## CdSiN$_2$(010) slab [Pna2$_1$, orthorhombic], 16.7 Å slab
GGA-PBEsol results
CBM depth below vacuum: 4.19 eV

## Ba2AuN(11-20) surface [R3m], thickness t = 4.0 Å
PBEsol+D3(BJ) results
CBM depth below vacuum: 1.10 eV

## RuO$_3$(11-20) slab [P6$_3$22, hexagonal], 4.7 Å slab
HSE12 results
remark: doubtful
CBM depth below vacuum: 6.47 eV

## CuAlSTe(010) slab [Cc, monoclinic], 7.9 Å slab
r²SCAN results
CBM depth below vacuum: 3.89 eV